DFT results

Formula	Space group	Functional	Calculated electronic band gap [eV]
NiZrO₃	R-3, rhombohedral	HSE12s	5.6
Hf2PdSb3	P-4m2	HSE12s	0.0